First-principles data

compound, method, remark, result
"PbHfO₃/LaₓY₁₋ₓInO₃ (x = 0.5), strained to La₀.₅Y₀.₅InO₃ (001)", a dielectric-dependent hybrid+SOC, this method failed a lab check: barrier for electrons, electron barrier from the first layer into the second 0.605 eV
Cu₂Sb in contact with β-Ga₂O₃(001), r2SCAN with HSE06 band edges, this method failed its lab check, electron barrier 1.06 eV; hole barrier 3.12 eV
film of cubic CdSe(100) on orthorhombic Rh₂S₃(100), r2SCAN+rVV10, -, work of separation 1.06 J/m²; shortest distance across 2.59 Å; interface dipole -0.56 eV
film of orthorhombic PtSi(101) on monoclinic NbAs₂(201̄), r2SCAN+rVV10, -, work of separation 2.08 J/m²; shortest distance across 2.34 Å; contact potential 0.09 eV
TaV on a-HfSiO₄, DFT-r2SCAN, a learned potential made the glass; this method failed a lab check: effective work function on HfO₂, effective work function 4.219 eV
film of cubic BaF₂(111) on fcc Cu(111), r2SCAN+rVV10, this method missed its lab check, electronic permittivity of the film along the normal 2.30
Im-3m Nb(100) on Pmn21 Cu3PSe4(110), r2SCAN+rVV10, -, shortest distance across 2.45 Å; interface dipole -1.10 eV
film of hexagonal Ti₂AlC(0001) on cubic LaAlO₃(110), r2SCAN+rVV10, this method failed a lab check: work of separation, work of separation 2.66 J/m²
"InₓGa₁₋ₓAs (x = 0.125)/AlAs₁₋ₓPₓ (x = 0.5625), strained to GaAs (001)", HSE06+SOC, -, electron barrier from the first layer into the second 0.001 eV; hole barrier from the first layer into the second 0.812 eV; computed first layer's gap 1.089 eV; computed second layer's gap 1.902 eV
Immm CsS(011) on Fd-3m MgAl2O4(110), r2SCAN+rVV10 with HSE06 band edges, -, valence offset (film less substrate) 3.45 eV; conduction offset (film less substrate) -1.12 eV
cubic Mg₂Ge(111)/monoclinic InGa₃N₄(010) [wurtzite (11-20)] stack, r2SCAN+rVV10 with HSE06 band edges, -, valence offset (film less substrate) 1.79 eV; conduction offset (film less substrate) 0.02 eV
P-3m1 HfTe2(0001) on P42/mnm SnO2(110), r2SCAN+rVV10, this method failed a lab check: work of separation, work of separation 0.41 J/m²
film of hexagonal Ti₂AlC(0001) on cubic SiGe(110), r2SCAN+rVV10, -, shortest distance across 2.46 Å; interface dipole -0.04 eV
film of hexagonal Pm(0001) on tetragonal WSi₂(001), r2SCAN+rVV10, -, work of separation 3.76 J/m²; shortest distance across 2.85 Å; contact potential -1.28 eV
"In₀.₁₈₇₅Ga₀.₈₁₂₅As₀.₁₂₅Sb₀.₈₇₅/In₀.₃₁₂₅Al₀.₆₈₇₅As₀.₅₆₂₅Sb₀.₄₃₇₅, strained to GaSb (001)", HSE06+SOC, -, electron barrier from the first layer into the second 0.314 eV; hole barrier from the first layer into the second 0.499 eV; computed first layer's gap 0.373 eV; computed second layer's gap 1.186 eV
film of TaN(101̄1) [P6̄m2] on orthorhombic CoB(110), r2SCAN+rVV10, -, work of separation 4.98 J/m²; shortest distance across 2.03 Å; contact potential -1.10 eV
film of tetragonal TeO₂(100) on tetragonal SrO₂(001), r2SCAN+rVV10, -, work of separation 0.39 J/m²; shortest distance across 2.54 Å; interface dipole -0.07 eV
film of trigonal SiO₂(101̄0) on fcc Pt(111), r2SCAN+rVV10, this method missed its lab check, static permittivity of the film's bulk crystal along the normal 4.51; electronic permittivity of the film's bulk crystal along the normal 2.43
Ir(001)–CaZrO₃(001) interface, r2SCAN+rVV10, -, spacing 2.02 Å
Mo(110) contact to HfSe₂ monolayer, r2SCAN+rVV10, -, unrelaxed work of separation 1.436 J/m²; spacing 2.37 Å; work function of the contact 4.650 eV; change of vacuum level on adding the sheet 0.174 eV
I4/mcm W5Si3(110) on Fm-3m CoSi2(111), r2SCAN+rVV10, -, work of separation 3.65 J/m²; shortest distance across 2.26 Å; contact potential -0.51 eV
film of hexagonal AlN(112̄0) on tetragonal MoO₂(100), r2SCAN+rVV10, this method missed its lab check, static permittivity of the film's bulk crystal along the normal 7.74; electronic permittivity of the film's bulk crystal along the normal 4.19
Pnnm CuSe2(010) on C2/m TaAs2(100), r2SCAN+rVV10, -, work of separation 1.62 J/m²; shortest distance across 2.49 Å; contact potential 0.31 eV
Pnma TiSi(001) on R-3m SnSb2Te4(0001), r2SCAN+rVV10 with HSE06 band edges, this method failed a lab check: a barrier's change between two metals on one substrate, electron barrier -0.26 eV; hole barrier 0.48 eV
film of orthorhombic InS(010) on cubic GaN(110), r2SCAN+rVV10, -, work of separation 1.83 J/m²; shortest distance across 2.22 Å; interface dipole 1.64 eV
Cu in contact with c-BN(001), r2SCAN with HSE06 band edges, this method failed its lab check, electron barrier 3.42 eV; hole barrier 2.36 eV
cubic CdS(110)/monoclinic ZrS₃(001) stack, r2SCAN+rVV10 with HSE06 band edges, -, valence offset (film less substrate) 0.19 eV; conduction offset (film less substrate) 0.34 eV
film of cubic YP(100) on γ-Bi₂MoO₆(110), r2SCAN+rVV10 with HSE06 band edges, this method failed a lab check: a barrier's change between two metals on one substrate, electron barrier 0.20 eV; hole barrier 2.85 eV
crystalline NbZrC2 on amorphous Al2O3, r2SCAN with HSE06 band edges, a learned potential made the glass; doubtful, hole barrier 4.402 eV
film of L21 Co₂FeAl(100) on tetragonal Zn₃P₂(001), r2SCAN+rVV10, -, shortest distance across 2.21 Å; interface dipole -0.07 eV
Be4B on InGaP2(001), r2SCAN with HSE06 band edges, this method failed its lab check, electron barrier 0.90 eV; hole barrier 0.83 eV
film of cubic TaN(100) on orthorhombic Ag₂BaSnS₄(001), r2SCAN+rVV10 with HSE06 band edges, this method failed a lab check: a barrier's change between two metals on one substrate, electron barrier 0.33 eV; hole barrier 0.99 eV